{"compound": "hexagonal BaH2 (barium dihydride)", "space_group": "P63/mmc, No. 194", "method": "r²SCAN", "Ba 5p PDOS per atom integrated over occupied states": 6.0, "VBM-referenced center of mass of the occupied Ba 5p partial DOS [eV]": -12.36, "H 1s PDOS per atom integrated over occupied states": 1.6, "VBM-referenced center of mass of the occupied H 1s partial DOS [eV]": -1.70}
{"compound": "cubic Fe4O4(AsO4)3", "space_group": "P-43m, No. 215", "method": "r²SCAN+U", "O 2p PDOS per atom integrated over occupied states": 4.9, "VBM-referenced center of mass of the occupied O 2p partial DOS [eV]": -2.69}
{"compound": "cubic Zr4Mn7Ge6", "space_group": "Im-3m, No. 229", "method": "r²SCAN", "Ge 4p PDOS per atom integrated over occupied states": 3.2, "DOS-weighted average of E − EF over occupied Ge 4p states [eV]": -3.38}
{"compound": "monoclinic Nb2Se3", "space_group": "C2/m, No. 12", "method": "r²SCAN", "Nb 4d PDOS per atom integrated over occupied states": 4.2, "DOS-weighted average of E − EF over occupied Nb 4d states [eV]": -2.78, "Se 4p PDOS per atom integrated over occupied states": 4.3, "DOS-weighted average of E − EF over occupied Se 4p states [eV]": -3.76}